DFT results

We ran HSE06 on the point defect Ag(Cu) in hexagonal Co-Cu compound Co4Cu [#187] (doped with 25% silver) and found that its DOS near E_F (about ±0.4 eV) is 0.297 states/eV per atom, its spin polarisation of the electronic states near the Fermi level is -22.40 %, its M_tot per cell is 31.41 μB and its largest on-site spin moment is 2.180 μB.
When the (110) surface of BaZn2 [Imma] (8.4 Å film) is calculated with PBEsol, the vacuum work function is 2.7 eV.
We ran r²SCAN on the point defect Rh(Ni)^{0} (site 3 of 3) in orthorhombic Fe-Rh-Ni compound Fe4RhNi3 [#51] (pure-element reservoirs, 32-atom supercell) (remark: doubtful: the cells may differ in a second way, such as a distortion that only some of them made, so their differences needn't come from the stated change) and found that its E_f is -0.5 eV.
When monoclinic ordered Ta0.875Nb0.125N [#5] is calculated with r²SCAN, the unit-cell parameter a is 6.473 Å, the b is 5.088 Å and the c lattice constant is 10.54 Å.
We ran r²SCAN on the point defect S(F) (next to 1 Zn) in tetragonal francium zinc fluoride Fr2ZnF4 [#139] (sublattice concentration 1/20) and found that its M_tot per cell is 1 μB and its largest on-site spin moment is 0.579 μB.
We ran r²SCAN on the point defect Ge(Al) in rhombohedral Ba-Mg-Pd-Al compound BaMgPdAl [#160] (sublattice concentration 1/8) and found that its unit-cell parameter a is 4.508 Å, its c lattice constant is 18.52 Å, its average distance from the dopant site to its 6 nearest neighbors is 2.743 Å and its volume change per atom is -0.622 %.
We ran PET-OMat-S (machine-learned potential) on Ru3Ni2Cu [C2] and found that its atomic volume is 13 Å³/atom.
We ran HSE06 on In3NPAs [Cm] and found that its calculated widest band gap in the vicinity of the Fermi level is 0.249 eV and its calculated HOMO-LUMO gap is 0.249 eV.